Task: estimate the r2SCAN with HSE06 band edges result for an Yb dopant on a Li site in BeLiP (space group #129) (at the defect's most favorable μ limit).
Answer: defect formation energy E^f for a mid-gap Fermi level 0.94 eV

Task: estimate the r2SCAN+rVV10 with HSE06 band edges result for a Bi self-interstitial in emplectite CuBiS2 (at the defect's most favorable μ limit) (remark: further charges may be stable).
Answer: defect formation energy E^f for a mid-gap Fermi level 1.88 eV

Q: What does r2SCAN with HSE06 band edges give for Co on Cu's site in delafossite LaCuO2 (space group R-3m) (in the growth that favours it most)?
A: The defect formation energy E^f for a mid-gap Fermi level is 1.29 eV.

Q: What does r2SCAN with HSE06 band edges give for a Mg dopant on an Al site in Al2Ca2O5 (space group #69) (8g (0.32, 0, 0), in the defect's most favourable growth limit) (remark: further charges may be stable)?
A: The defect formation energy E^f for a mid-gap Fermi level is -0.37 eV.

Q: What does r2SCAN+rVV10 with HSE06 band edges give for Cd on the Ag site in stannite SnCdAg2S4 (at the defect's most favorable μ limit) (remark: further charges may be stable)?
A: The defect formation energy E^f for a mid-gap Fermi level is 0.13 eV.

Q: What does r2SCAN with HSE06 band edges give for Y on Sc's site in YScO3 (space group Ibca) (site 8c at 0.46 0 0.25, in the growth that favours it most) (remark: further charges may be stable)?
A: The defect formation energy E^f for a mid-gap Fermi level is -0.07 eV.